{"compound": "the gas-phase reaction Pt(C2H4)(CO)3 → Pt(C2H4)(CO)2 + CO", "method": "PBE0-D3(BJ)", "remark": "not checked against measurements", "DH_298 (bond dissociation enthalpy) [kJ/mol]": 20.6, "ΔS_rxn at 298 K and 1 bar [J/(mol K)]": 127}
{"compound": "Hf(NMe2)4 adsorbed on bare monoclinic HfO2(001)", "system": "coverage 0.95 per nm², intact", "method": "r2SCAN+rVV10", "remark": "partly dissociated, with a bond stretched by over 18%; the clean slab may have lower forms", "total Bader charge summed over the adsorbate atoms, net of nuclear charge [e]": 0.17, "vacuum-level change caused by the adsorbate [eV]": -1.02}